Calculated properties

r²SCAN+rVV10 gives Ba$_{2}$S$_{3}$ (space group #109) a magnetization M of 0.0 μ_B/atom.
DFT (r2SCAN) gives Ti$_{3}$Ni$_{4}$As$_{4}$ (space group #6) a magnetization M of 0.0 μ_B/atom.